DFT results

wurtzite AlN with 4.17% B on the cation sublattice, (0001) epitaxial film, -1% biaxial strain, alloy modeled by one Al46B2N48 SQS; r²SCAN+rVV10 (remark: not checked against measurements); ε_11^S (static, ⊥ c): 7.80; c-axis static dielectric constant, strain-clamped: 9.17
Al0.75Sc0.25N (wurtzite), Mg content 8.33% and Ti content 8.33% of cation sites, fully relaxed Al28Sc12Ti4Mg4N48 supercell, one special quasi-random structure; GGA-PBEsol; ε_11^S (static, ⊥ c): 10.36; c-axis static dielectric constant, strain-clamped: 15.09
hexagonal wurtzite ZnO, (0001) film, -3% epitaxial strain; LDA (remark: not checked against measurements); ε_11^S (static, ⊥ c): 9.08; c-axis static dielectric constant, strain-clamped: 9.55
wurtzite Zn0.67Mg0.33O with Be on 8.33% of the cation sites, stress-free, one quasi-random Zn28Mg16Be4O48 cell; r²SCAN (remark: not checked against measurements); ε_11^S (static, ⊥ c): 7.60; c-axis static dielectric constant, strain-clamped: 8.44
wurtzite AlN with 8.33% La on the cation sublattice, (0001) epitaxial film, -1% biaxial strain, alloy modeled by one Al44La4N48 SQS; GGA-PBEsol (remark: not checked against measurements); ε_11^S (static, ⊥ c): 9.91; c-axis static dielectric constant, strain-clamped: 11.91
wurtzite GaN with Dy on 25% of the cation sites, stress-free, one quasi-random Ga36Dy12N48 cell; LDA (remark: not checked against measurements); ε_11^S (static, ⊥ c): 11.25; c-axis static dielectric constant, strain-clamped: 13.65
wurtzite GaN, (0001) film at -1% biaxial strain; r²SCAN (remark: not checked against measurements); ε_11^S (static, ⊥ c): 9.33; c-axis static dielectric constant, strain-clamped: 10.52
wurtzite AlN with Ca on 33.3% of the cation sites and V on 16.7% of the cation sites, stress-free, one quasi-random Al24Ca16V8N48 cell; LDA; ε_11^S (static, ⊥ c): 14.10; c-axis static dielectric constant, strain-clamped: 14.74